ωB97M-V/SMD//B3LYP-D4 run on aqueous wet-etch step in which water, with help from HF, breaks the Si-F bond of the fluorinated SiO2 model cluster Si(OSiH3)(OH)2-F, 3 additional explicit water molecules, 1 M etchant, associative mechanism (remark: this method missed its lab check) finished: Gibbs energy barrier at 25 °C (largest rise from the reactants or any minimum reached first) = 75.3 kJ/mol, log10 of the Eyring rate per bond in s⁻¹ (25 °C, 1 mol/L of etchant) = -0.4, log10 of the second-order Eyring rate constant per bond in L mol⁻¹ s⁻¹ (25 °C, dilute limit) = -0.4
r²SCAN-D4/SMD//B3LYP-D4 run on Si–N bond cleavage by HF together with H3O⁺ in the silicon nitride cluster model Si(OH)3-NH2 in aqueous solution, 3 extra explicit H2O, [preassociated etchant] = 1 M, associative mechanism (remark: this method missed its lab check; ωB97M-V's Si-N barriers are far below those from measured etch rates) finished: Gibbs energy barrier at 25 °C (largest rise from the reactants or any minimum reached first) = 26.9 kJ/mol, log10 of the Eyring rate per bond in s⁻¹ (25 °C, 1 mol/L of preassociated etchant) = 8.1
PBE0-D3(BJ)/SMD//B3LYP-D4 run on Ge–Si bond-breaking reaction of the SiGe model cluster Ge(SiH3)(OH)2-SiH3 with HF and AcOH in water, 3 extra explicit H2O, [preassociated etchant] = 1 M, associative mechanism (remark: this method missed its lab check; ωB97M-V's barriers for Ge and SiGe are far above those from measured etch rates) finished: Gibbs energy barrier at 25 °C (largest rise from the reactants or any minimum reached first) = 139.8 kJ/mol, log10 of the Eyring rate per bond in s⁻¹ (25 °C, 1 mol/L of preassociated etchant) = -11.7
LC-ωPBE-D3(BJ)/SMD//B3LYP-D4 run on the aqueous cleavage of the Ge-Ge bond of GeH(SiH3)2-GeH3 (a cluster model of SiGe) by OH⁻, 3 further explicit waters, etchant at 1 mol/L, direct path with no adduct (remark: this method missed its lab check; ωB97M-V's barriers for Ge and SiGe are far above those from measured etch rates) finished: Gibbs energy barrier at 25 °C (largest rise from the reactants or any minimum reached first) = 127.3 kJ/mol, log10 of the Eyring rate per bond in s⁻¹ (25 °C, 1 mol/L of etchant) = -9.5
ωB97M-V/SMD//B3LYP-D4 run on wet-etch step in which HF in water breaks the Si-Ge bond of the SiGe cluster model SiH3-GeH3, extra explicit waters: 3, etchant: 1 M, mechanism: associative, path: alternative to the lowest found (remark: this method missed its lab check; rough, as a constrained structure stands in for a saddle; ωB97M-V's barriers for Ge and SiGe are far above those from measured etch rates) finished: Gibbs energy barrier at 25 °C (largest rise from the reactants or any minimum reached first) = 88.2 kJ/mol
ωB97M-V/C-PCM//B3LYP-D4 run on silicon–carbon bond scission by the HF2⁻ ion in water for SiC or SiCO modeled as the cluster Si(OH)3-CH2SiH3, 2 further explicit waters, etchant at 1 mol/L, an alternative to the lowest path found, dissociative path (remark: this method missed its lab check) finished: Gibbs energy barrier at 25 °C (largest rise from the reactants or any minimum reached first) = 179.5 kJ/mol
ωB97M-V/C-PCM//B3LYP-D4 run on aqueous cleavage of the Si-O bond of SiF2-O in the ring SiF2O(SiH2O)4 (a cluster model of SiO2) by water, +3 explicit H2O, pure H2O, associative (remark: this method missed its lab check) finished: Gibbs energy barrier at 25 °C (largest rise from the reactants or any minimum reached first) = 51.2 kJ/mol, log10 of the Eyring rate per bond in s⁻¹ (25 °C, in pure water) = 3.8
PBE0-D3(BJ)/SMD//B3LYP-D4 run on the aqueous cleavage of the Si-O bond of Si(OH)3-OSi(OH)3 (a cluster model of SiO2) by HF2⁻, 6 further explicit waters, etchant at 1 mol/L, an alternative to the lowest path found, associative path (remark: this method missed its lab check) finished: Gibbs energy barrier at 25 °C (largest rise from the reactants or any minimum reached first) = 51.5 kJ/mol
r²SCAN-D4/SMD//B3LYP-D4 run on acid hydrolysis of the Ga–N bond in the GaN cluster model GaCl2(H2O)-NH2 by aqueous H3O⁺, explicit solvation by 3 extra waters, 1 molar etchant, hydrolytic mechanism (remark: this method missed its lab check; the metal has fewer neighbors than in many solids, so may react far more easily than its film; the metal may hold too few waters; ωB97M-V's barriers on metals are below measured ones) finished: Gibbs energy barrier at 25 °C (largest rise from the reactants or any minimum reached first) = 57.3 kJ/mol, log10 of the Eyring rate per bond in s⁻¹ (25 °C, 1 mol/L of etchant) = 2.8
LC-ωPBE-D3(BJ)/SMD//B3LYP-D4 run on the aqueous cleavage of the Sn-O bond of Sn(OH)3-OSn(OH)3 (a cluster model of SnO2) by F⁻, 4 further explicit waters, etchant at 1 mol/L, an alternative to the lowest path found, a path on which the metal first binds the new group (remark: this method missed its lab check; the metal has fewer neighbors than in many solids, so may react far more easily than its film; the metal may hold too few waters; ωB97M-V's barriers on metals are below measured ones; forms with a further bridge, which can be much lower, were left out) finished: Gibbs energy barrier at 25 °C (largest rise from the reactants or any minimum reached first) = 54.8 kJ/mol
r²SCAN-D4/SMD//B3LYP-D4 run on aqueous cleavage of the Al-O bond of [C2H8AlO8]⁺ (SMILES O=C1[O][Al+:1](<-[OH2])(<-[OH2])(<-[OH2])(<-[OH2:2])[O]C1=O, between its mapped atoms) by water, aqua ligand exchange, in pure water, 3 extra water molecules treated explicitly (remark: this method missed its lab check; ωB97M-V's barriers on metals are below measured ones) finished: Gibbs energy barrier at 25 °C (largest rise from the reactants or any minimum reached first) = 36.3 kJ/mol, log10 of the Eyring rate per bond in s⁻¹ (25 °C, in pure water) = 6.4
ωB97M-V/SMD//B3LYP-D4 run on Si-Si bond cleavage in SiH2(SiH3)-SiH3 (a cluster model of silicon) by NH2O⁻ in aqueous solution, extra explicit waters: 3, etchant: 1 M, mechanism: associative, path: alternative to the lowest found (remark: this method missed its lab check) finished: Gibbs energy barrier at 25 °C (largest rise from the reactants or any minimum reached first) = 69.2 kJ/mol